DFT results

We ran RPBE//rev-vdW-DF2 on H abstraction from SiH(CH<sub>3</sub>)<sub>3</sub>* forming Si(CH<sub>3</sub>)<sub>3</sub>* and H* on Ir(111) functionalized with 3.1 acac per nm² (1.61 nm² cell, acac: acetylacetonate) (remark: the layer has a lower arrangement that the search missed; the barrier may be too high, as the path starts above the reactants' lowest state; the layer rearranges into a higher form than its reference, and a lower one may exist; the search may have missed a lower arrangement of the layer) and found that its apparent activation barrier, referenced to the gas-phase reactant is 3.44 eV.

We ran RPBE//rev-vdW-DF2 on the dissociation of Al(N(CH<sub>3</sub>)<sub>2</sub>)2(Cp)* into Al(N(CH<sub>3</sub>)<sub>2</sub>)(Cp)* and N(CH<sub>3</sub>)<sub>2</sub>* on Al/Ru-terminated RuAl(110) and found that its apparent activation barrier, referenced to the gas-phase reactant is -0.28 eV.

When the reaction WO2* → WO* + O* on Si-terminated tetragonal WSi2(112) precovered with 16.9 Si per nm² (1.24 nm² cell) is calculated with rev-vdW-DF2 (remark: this method missed its lab check on clean surfaces' barriers; the layer has a lower arrangement that the search missed; the surface itself rearranges), the apparent activation barrier, referenced to the gas-phase reactant is -4.94 eV and the change in apparent activation energy relative to the clean surface, both measured from the gas phase is -0.44 eV.

We ran r2SCAN+rVV10//rev-vdW-DF2 on the dmbd (2,3-dimethylbutadiene) H-loss step Ru(dmbd)(CO)<sub>3</sub>* → Ru(CH<sub>3</sub>C(CH<sub>2</sub>)C(CH<sub>2</sub>)CH<sub>2</sub>)(CO)<sub>3</sub>* + H* on Ru(10-15) precovered with 5.9 CO per nm² (1.69 nm² cell, dmbd: 2,3-dimethylbutadiene) (remark: the same calculation in rev-vdW-DF2 missed its lab check on clean surfaces' barriers; any barrier to entering the layer is left out) and found that its apparent activation barrier, referenced to the gas-phase reactant is -4.84 eV.